Calculated properties

Calculations on ZnCdO2 (space group No. 115) with PBEsol (remark: doubtful) yield a polycrystalline shear modulus in the Voigt-Reuss-Hill approximation of 24.72 GPa, an E_Hill of 69.52 GPa, a C11 of 169.5 GPa, a C12 of 78.60 GPa, a C13 of 116.7 GPa and a C33 of 149.7 GPa. With SevenNet-0+D3(BJ) (machine-learned potential), we obtain for Li4H3ZnN3 (space group Imm2) a polycrystalline shear modulus in the Voigt-Reuss-Hill approximation of 40.84 GPa and an E_Hill of 101.7 GPa. Calculations on AgMg (space group No. 166) with PET-OMAD-S (machine-learned potential) yield a polycrystalline shear modulus in the Voigt-Reuss-Hill approximation of 23.18 GPa, an E_Hill of 61.90 GPa, a C11 of 106.8 GPa, a C12 of 46.67 GPa, a C13 of 28.43 GPa and a C33 of 144.5 GPa. With MACE-MPA-0 (machine-learned potential), we obtain for Ca6AsNSb2 (space group No. 225) a polycrystalline shear modulus in the Voigt-Reuss-Hill approximation of 26.42 GPa, an E_Hill of 67.45 GPa, a max. Γ phonon freq. (computed cell) of 317.1 1/cm, a Poisson's ratio νH in the Hill approximation of 0.276, a longitudinal wave speed cL in a polycrystal of 4.948 km/s and a S-wave velocity of the polycrystalline material of 2.751 km/s. With rigid-ion Morse (force field), we obtain for Ti2ZrSc4O12 (space group No. 148) a polycrystalline shear modulus in the Voigt-Reuss-Hill approximation of 110.1 GPa, an E_Hill of 282.8 GPa, a C11 of 382.3 GPa, a C12 of 160.4 GPa, a C13 of 151.8 GPa and a C33 of 293.0 GPa. Calculations on In2GaScO6 (space group No. 146) with MACE-MPA-0 (machine-learned potential) yield a polycrystalline shear modulus in the Voigt-Reuss-Hill approximation of 70.48 GPa, an E_Hill of 184.9 GPa, a max. Γ phonon freq. (computed cell) of 612.4 1/cm and a mixing energy relative to ScInO3 and GaInO3 in the R3c structure of 8.343 meV atom⁻¹. Calculations on ScSbSe2Te (space group No. 160) with MACE-MPA-0+D3(BJ) (machine-learned potential) yield a polycrystalline shear modulus in the Voigt-Reuss-Hill approximation of 22.79 GPa, an E_Hill of 57.38 GPa, a C11 of 72.31 GPa, a C12 of 21.65 GPa, a C13 of 27.33 GPa and a C33 of 60.22 GPa. Calculations on In4PAs3 (space group No. 6) with PBEsol (remark: doubtful) yield a polycrystalline shear modulus in the Voigt-Reuss-Hill approximation of 23.36 GPa, an E_Hill of 61.79 GPa, a Poisson's ratio νH in the Hill approximation of 0.322, an empirically estimated Vickers hardness of 3.528 GPa, a longitudinal wave speed cL in a polycrystal of 4.063 km/s and a S-wave velocity of the polycrystalline material of 2.080 km/s. Calculations on Zr6TaHfSi8 (space group No. 6) with MACE-MPA-0 (machine-learned potential) yield a polycrystalline shear modulus in the Voigt-Reuss-Hill approximation of 104.5 GPa, an E_Hill of 256.4 GPa, a max. Γ phonon freq. (computed cell) of 368.2 1/cm, a mixing energy relative to HfZr3Si4 and TaZr3Si4 in the Pm structure of -0.565 meV atom⁻¹, a Poisson's ratio νH in the Hill approximation of 0.226 and a longitudinal wave speed cL in a polycrystal of 6.582 km/s. With PET-MAD-S 1.6 (machine-learned potential), we obtain for InGaS3 (space group R32) a polycrystalline shear modulus in the Voigt-Reuss-Hill approximation of 26.36 GPa, an E_Hill of 71.90 GPa, a C11 of 138.4 GPa, a C12 of 81.45 GPa, a C13 of 54.70 GPa and a C33 of 135.8 GPa. With PET-MAD-S 1.6 (machine-learned potential), we obtain for Nb2Ta2As3P (space group No. 1) a polycrystalline shear modulus in the Voigt-Reuss-Hill approximation of 94.97 GPa, an E_Hill of 238.5 GPa, a max. Γ phonon freq. (computed cell) of 342.0 1/cm, a mixing energy relative to Nb4As3P and Ta4As3P in the C2 structure of 0.629 meV atom⁻¹, a Poisson's ratio νH in the Hill approximation of 0.256 and a longitudinal wave speed cL in a polycrystal of 5.443 km/s. With PET-OMat-S (machine-learned potential), we obtain for VTiSi4 (space group No. 38) a polycrystalline shear modulus in the Voigt-Reuss-Hill approximation of 83.39 GPa and an E_Hill of 209.2 GPa.